compound	space group	method	computed energy band gap [eV]
InGaB2As4	Amm2	HISS	1.0